Calculated properties

## hafnium(IV) oxide (space group #29), pressure: 9 GPa
vdW-DF-cx results
remark: doubtful: it includes the strain energy of another functional's geometry
ΔH relative to the CaF₂-type structure: -29.71 meV atom⁻¹

## titanium(IV) oxide (space group #29), pressure: 6 GPa
r2SCAN results
ΔH relative to the CaF₂-type structure: -238.7 meV atom⁻¹

## calcium difluoride (space group #136), pressure: 2.5 GPa
PBEsol+D3(BJ) results
ΔH relative to the CaF₂-type structure: 153.3 meV atom⁻¹

## niobium(IV) oxide (space group #141), pressure: 6 GPa
rSCAN results
remark: doubtful: it includes the strain energy of another functional's geometry
ΔH relative to the CaF₂-type structure: -126.8 meV atom⁻¹